Simulation summary

SevenNet-l3i5 (machine-learned potential) run on ordered MnAlSi0.75Ge0.25 [I4mm] finished: aggregate shear-wave velocity V_S = 2.489 km s⁻¹, Debye temperature from elastic wave velocities = 346.0 K
GGA-PBEsol run on Li2Pb2S3 [C2/m] finished: aggregate shear-wave velocity V_S = 1.820 km s⁻¹, Debye temperature from elastic wave velocities = 213.8 K
GGA-PBEsol run on Al3PAs2 [P3m1] finished: aggregate shear-wave velocity V_S = 3.490 km s⁻¹, Debye temperature from elastic wave velocities = 412.9 K
MACE-MPA-0 (machine-learned potential) run on HfNb3Sn2 [Amm2] finished: aggregate shear-wave velocity V_S = 2.495 km s⁻¹, Debye temperature from elastic wave velocities = 307.3 K